{"formula": "CCCHCC(a) → CHCC(a) + C2(a), NiAl(110), Al/Ni termination", "xc": "r²SCAN+rVV10//rev-vdW-DF2", "remark": "not checked against measurements", "reaction energy (each species adsorbed separately) [eV]": 0.34}
{"formula": "a single Rh adatom at a B step (with a triangular microfacet), with Sb in every second site of its edge, of Rh(111)", "xc": "PBEsol", "remark": "the same calculation in r2SCAN+rVV10 missed its lab check on barriers; the adatom is metastable, as it's lower once it enters or rearranges the surface; the added element's arrangement is assumed", "hopping barrier on the upper terrace [eV]": 0.213, "hopping barrier along the step's foot [eV]": 0.666, "barrier for descending the step by a hop, from its upper edge [eV]": 0.773, "Ehrlich-Schwoebel barrier by a hop (descent saddle less terrace saddle) [eV]": 0.761, "barrier for descending the step by exchange, from its upper edge [eV]": 0.339, "Ehrlich-Schwoebel barrier by exchange (descent saddle less terrace saddle) [eV]": 0.327}